amorphous In-Zn oxide (In:Zn = 1:3), Zn atom (neighbours O at 1.95, 2.00, 2.14 and 2.19 Å; H at 1.65 Å; nearest metal Zn at 2.79 Å; 1.65 Å from the defect) at interstitial H (charge -1; as H on metal; nearest metals Zn at 1.7 Å, Zn at 1.8 Å, Zn at 2.4 Å, Zn at 3.0 Å and Zn at 3.3 Å)
functional: r2SCAN
remark: such values missed their lab check; a learned potential made the glass; it may ionize in a larger cell; usually not the lowest form at this charge
⁶⁷Zn quadrupole coupling C_Q (eQV_zz/h): 7.8 MHz
quadrupole asymmetry parameter η: 0.57

amorphous gallium-zinc oxide (1:2 Ga:Zn), Zn atom (bonded to 4 O at 1.90 to 2.10 Å), pristine, quenched model 7
functional: LAK on r²SCAN geometries
remark: such values missed their lab check; a learned potential made the glass; the sign means little, as η is near 1
⁶⁷Zn quadrupole coupling C_Q (eQV_zz/h): 19.4 MHz

amorphous gallium-zinc oxide (1:5 Ga:Zn), Zn atom (with a share of the trapped electrons; neighbours O at 1.94, 2.04 and 2.08 Å; nearest metal Zn at 2.40 Å; 4.01 Å from the defect) at interstitial H (charge -1; as a hydroxyl; nearest metals Zn at 2.3 Å, Zn at 2.3 Å, Ga at 2.4 Å, Zn at 2.4 Å and Zn at 2.6 Å)
functional: LAK on r²SCAN geometries
remark: such values missed their lab check; a learned potential made the glass; it may ionize in a larger cell; metals trap two of the electrons, and in HSE06 such forms are almost never as stable as charge +1
⁶⁷Zn quadrupole coupling C_Q (eQV_zz/h): -17.1 MHz
quadrupole asymmetry parameter η: 0.45

amorphous In-Zn oxide (In:Zn = 1:5), Zn atom (bonded to 4 O; 3.97 Å from the defect) at an O vacancy (charge 0; the missing O was bonded to 1 In and 3 Zn; nearest metals Zn at 1.3 Å, Zn at 1.5 Å, Zn at 2.1 Å, In at 2.6 Å and In at 3.4 Å)
functional: LAK on r²SCAN geometries
remark: such values missed their lab check; a learned potential made the glass; includes a lasting rearrangement of the glass
⁶⁷Zn quadrupole coupling C_Q (eQV_zz/h): 24.0 MHz

amorphous Ga-Zn oxide (Ga:Zn = 1:1), Zn atom (bonded to 4 O; to 5 O without the defect; 2.06 Å from the defect) at an O vacancy (charge +2; the missing O was bonded to 2 Ga and 1 Zn; nearest metals Zn at 2.1 Å, Ga at 2.1 Å, Ga at 2.5 Å, Ga at 3.1 Å and Ga at 3.7 Å)
functional: LAK on r²SCAN geometries
remark: such values missed their lab check; a learned potential made the glass; includes a lasting rearrangement of the glass
⁶⁷Zn quadrupole coupling C_Q (eQV_zz/h): 19.2 MHz

amorphous indium-zinc oxide (1:2 In:Zn), Zn atom (bonded to 5 O at 1.90 to 2.44 Å), pristine, quenched model 7
functional: LAK on r²SCAN geometries
remark: such values missed their lab check; a learned potential made the glass
⁶⁷Zn quadrupole coupling C_Q (eQV_zz/h): -14.7 MHz